{"formula": "SrCa₂Te₃", "sg": "Immm", "xc": "PET-OMat-S+D3(BJ) (machine-learned potential)", "remark": "without LO-TO splitting", "highest Γ-point phonon frequency [cm⁻¹]": 187}
{"formula": "Ba₄SiCl₄", "sg": "C2/m", "xc": "hybrid DFT (HSE06)", "calculated E_g^dir [eV]": 0.932}
{"formula": "La₅Sn₂O₁₂", "sg": "C2/m", "case": "point defect V(O)× (site 3 of 4), 38-atom cell, from the pure elements", "xc": "DFT-PBEsol", "formation energy [eV]": 0.03}
{"formula": "SbSe", "sg": "C2/m", "case": "point defect V(Sb)×, 36-atom cell", "xc": "r²SCAN+D4", "calculated energy gap between occupied and unoccupied states [eV]": 0.000}
{"formula": "GaAl₂Te₃", "sg": "C2/m", "case": "point defect Si(Al) (next to 1 Al and 3 Te), 1 in 12", "xc": "HSE06+D3(BJ)", "remark": "doubtful: it includes the strain energy of another functional's geometry", "substitution energy [eV]": 2.06}
{"formula": "CuSn₄(101) slab", "sg": "P4/nbm", "case": "8.6 Å film", "xc": "HSEsol", "calculated electronic band gap [eV]": 0.00}
{"formula": "Ti₄O₅", "sg": "I4/m", "xc": "DFT (r2SCAN)", "cell parameter a [angstrom]": 6.612, "unit-cell parameter c [angstrom]": 4.152, "crystal density [g/cm3]": 4.967, "mean nearest-neighbor separation [angstrom]": 2.039, "closest atom–atom distance [angstrom]": 2.006, "experiment": "a = 6.632, c = 4.156 Å (tetragonal, phase stable below 720 C, X-ray diffraction)"}
{"formula": "Ti₃W", "sg": "Cmcm", "case": "point defect V(Ti)× (14-fold site), 32-atom cell, W-rich", "xc": "r²SCAN+rVV10", "formation energy [eV]": 2.16}